Q: What does DFT (r2SCAN) give for a neutral zinc vacancy (site 3 of 3) in Cd2 Mg3 O8 Zn3 (Cm, no. 8) (supercell size: 32 atoms, reference: pure elements)?
A: The formation energy is 6.4 eV.